Simulation summary

bare (110) face of RuAl, surface Ru atom (bonded to 6 Al and 4 Ru, and to Ga of the adsorbate; level with the adsorbate-free surface's top heavy atom; one of 2 alike) beside reacted GaEt3 (split into C2H5Ga (on Al and Ru) and 2 × C2H5 (on Ru)), coverage 1.00 per nm² by r2SCAN+rVV10 (remark: other products may be lower) → shortest bond length Ru-Al 2.56 Å, longest bond length Ru-Al 2.62 Å, shortest bond length Ru-Ru 2.84 Å, longest bond length Ru-Ru 3.21 Å, bond length Ru-Ga (to the adsorbate) 2.46 Å
bare amorphous InGaZnO4, C atom (in C6H15InN; bonded to 2 H, N and C) of reacted (3-dimethylaminopropyl)dimethylindium (split into C6H15InN (on O) and CH3 (on In)), coverage 0.86 per nm² by PBEsol ΔSCF on r2SCAN+rVV10 geometries (remark: not checked against measurements; one small patch, and a learned potential made the glass; other products may be lower) → core-level C 1s binding-energy shift (relative to C bonded to 2 H, N and C in gaseous InMe2(dmp)) -0.05 eV
surface reaction CH3I* → CH3* + I* on the Si-terminated PtSi(011) surface (axes b < a < c) by rev-vdW-DF2 (remark: not checked against measurements) → reaction energy (each species adsorbed separately) -2.28 eV
gas-phase dissociative electron attachment e⁻ + C2HF3 → CF2=CH⁻ + F, parent molecule: trifluoroethylene by ωB97M-V//ωB97X-D3(BJ) (remark: not checked against measurements) → thermochemical threshold energy at 0 K 3.23 eV